DFT results

[Ga(HS)(H$_{2}$O)$_{5}$]2+ (solvent: water), octahedral, singlet; ligand, in any protonation state: sulfide by B3LYP-D4/C-PCM with 12 explicit outer waters → mean bond length from Ga to HS 2.343 Å, average gallium–water bond length 2.033 Å, total number of HBs donated to the outer solvating waters 9, number of H-bonds accepted by the solute from the outer waters 1